Within DFT (PBE), Al4GaInO12Sc2 in P-1 (remark: doubtful: the cell and its end members may not have kept one structure) is found to have a formation energy referenced to the P21/c phases of InScAl2O6 and GaScAl2O6 of 9.297 meV/atom.